{"compound": "Hf3CN2", "space_group": "Immm", "system": "(010) surface, 9.1 Å film", "method": "GGA-PBE", "work function [eV]": 2.45}
{"compound": "SnGe2SeTe2", "space_group": "P3m1", "system": "substitutional P on the Se site (P_Se), 1 in every 4 substituted", "method": "rev-vdW-DF2", "substitution energy [eV]": 0.98}
{"compound": "SnIn", "space_group": "P4/mmm", "method": "GGA-PBE", "density of states within about 0.4 eV of the Fermi level [states/eV per atom]": 0.540}
{"compound": "ordered Ga0.5In0.5As0.5Sb0.5", "space_group": "P3m1", "system": "neutral interstitial Cu (Cu_i), 36-atom host supercell", "method": "DFT-LDA", "largest shift of a host atom [Å]": 0.080}
{"compound": "GaSb", "system": "(110)-oriented surface, t_film = 8.6 Å", "method": "GGA-PBE", "remark": "doubtful: it includes the strain energy of another functional's geometry", "surface energy [J/m²]": 0.46}
{"compound": "Ba3Sr", "space_group": "Fm-3m", "method": "GGA-PBEsol", "bulk modulus [GPa]": 10}
{"compound": "LiC6", "space_group": "P6/mmm", "system": "(10-10) surface, 3.7 Å film", "method": "GGA-PBEsol", "surface energy [J/m²]": 3.89}
{"compound": "elpasolite LaNaCs2Cl6", "system": "substitutional Ca on the Na site (Ca_Na), 1 in every 4 substituted", "method": "PBE0@PBE", "remark": "doubtful: differences from other cells or methods may come from unequal k-meshes, smearings or other settings", "net spin moment of the cell [μB]": 0.985, "largest spin moment on one atom [μB]": 0.077}